{"formula": "orthorhombic ordered Cd₀.₅Zn₀.₅Se", "sg": "Pnma", "xc": "r2SCAN+rVV10", "distance to the next valence band [eV]": 0.00}
{"formula": "K2BaCd2Te4", "sg": "C2/m", "xc": "r2SCAN+rVV10", "distance to the next valence band [eV]": 0.20}
{"formula": "RbCuPdSe5", "sg": "P21/m", "xc": "DFT-r2SCAN", "distance to the next valence band [eV]": 0.00}
{"formula": "KNaSO4", "sg": "P-3m1", "xc": "DFT-r2SCAN", "distance to the next valence band [eV]": 0.00}
{"formula": "triclinic C₇H₁₂N₆", "sg": "P-1", "xc": "r2SCAN+rVV10", "distance to the next valence band [eV]": 0.11}
{"formula": "Al2SbP", "sg": "I-42d", "xc": "r2SCAN+rVV10", "distance to the next valence band [eV]": 0.03}
{"formula": "Ca2HfS4", "sg": "Pbam", "xc": "DFT-r2SCAN", "distance to the next valence band [eV]": 0.21}
{"formula": "C8H7N3O4", "sg": "P-1", "xc": "r2SCAN+rVV10", "distance to the next valence band [eV]": 0.23}
{"formula": "PdSe2S4Cl2", "sg": "P-1", "xc": "r2SCAN+rVV10", "distance to the next valence band [eV]": 0.24}
{"formula": "C13H14N3O4P", "sg": "C2", "xc": "r2SCAN+rVV10", "distance to the next valence band [eV]": 0.00}
{"formula": "KBaHgBi", "sg": "F-43m", "xc": "r2SCAN+rVV10", "distance to the next valence band [eV]": 0.50}
{"formula": "tetragonal AuPO₄", "sg": "I-4", "xc": "DFT-r2SCAN", "distance to the next valence band [eV]": 0.00}
{"formula": "monoclinic C₁₁H₁₁F₃O₄", "sg": "C2", "xc": "r2SCAN+rVV10", "distance to the next valence band [eV]": 0.01}
{"formula": "triclinic Ca₄GeN₄", "sg": "P-1", "xc": "DFT-r2SCAN", "distance to the next valence band [eV]": 0.01}
{"formula": "monoclinic LaNiN₃", "sg": "C2/m", "xc": "DFT-r2SCAN", "distance to the next valence band [eV]": 0.75}
{"formula": "Cu2ZnF8", "sg": "P21/c", "xc": "DFT-r2SCAN", "distance to the next valence band [eV]": 0.00}
{"formula": "Fr2Cd2Te3", "sg": "C2/m", "xc": "r2SCAN+rVV10", "distance to the next valence band [eV]": 0.44}
{"formula": "hexagonal Cs₆CaS₄", "sg": "P6₃mc", "xc": "r2SCAN+rVV10", "distance to the next valence band [eV]": 0.13}
{"formula": "orthorhombic K₂BaPbBi₂", "sg": "Pmc2₁", "xc": "r2SCAN+rVV10", "distance to the next valence band [eV]": 0.37}
{"formula": "tetragonal CdTe", "sg": "P4₂/mnm", "xc": "r2SCAN+rVV10", "distance to the next valence band [eV]": 0.00}
{"formula": "rhombohedral RbHoTe₂", "sg": "R-3m", "xc": "r2SCAN+rVV10", "distance to the next valence band [eV]": 0.00}
{"formula": "trigonal Li₂CeN₂", "sg": "P-3m1", "xc": "DFT-r2SCAN", "distance to the next valence band [eV]": 0.71}
{"formula": "monoclinic C₉H₉BrO", "sg": "P2₁/c", "xc": "r2SCAN+rVV10", "distance to the next valence band [eV]": 0.00}
{"formula": "tetragonal YIn(PO₄)₂", "sg": "I-4m2", "xc": "DFT-r2SCAN", "distance to the next valence band [eV]": 0.11}